Simulation summary

## SnCdCu2Te3S (space group Cm), (010) surface plane
r²SCAN results
surface formation energy: 0.43 J/m^2

## Hf36ScSi17C18 (space group P-6m2)
r²SCAN results
magnetic moment per atom: 0.00 Bohr magnetons per atom

## Y3Te2Se (space group C2/m)
GGA-PBEsol results
compression modulus: 72 GPa

## Mo3Nb5 (space group P4/mmm)
r²SCAN results
average energy of a set of vacancies: 2.84 eV

## BiLaOSe2 (space group P4/nmm)
HSE06 results
calculated band-gap energy: 1.06 eV

## TiHf4N5 (space group R-3m)
r²SCAN results
formation enthalpy: -1.91 eV/atom

## InLu2 (space group P63/mmc)
r²SCAN results
crystallographic density Dx: 9.91 g/cm^3
energy relative to competing phases: -10 meV per atom
cohesive energy of the solid: 4.10 eV/atom
Fermi-level density of states: 0.93 per eV per atom

## InSc3S (space group Pnma), (013) surface plane
r²SCAN+rVV10 results
electron work function: 4.15 eV